First-principles data

ruthenarsenite (ruthenium arsenide), (001) surface, slab thickness = 9.5 Å by r²SCAN => computed band-gap energy 0.00 eV
Ge3Si3N8 (Pm), neutral N vacancy (site 6 of 8), 28-atom cell by PBEsol+D3(BJ) (remark: doubtful) => total magnetic moment per cell 0.130 Bohr magnetons, largest local magnetic moment (spin contribution) 0.019 Bohr magnetons